Simulation summary

Calculations on CsZnVCl6 in C2 with r2SCAN+U+rVV10 shifted to the HSE06 gap yield a long-wavelength index of refraction of 1.72, an ε_∞ of 2.95, an index of refraction n for 589 nm light of 1.75, a double refraction at long wavelengths of 0.025, a Δn at 589 nm of 0.032 and a ν_d of 28.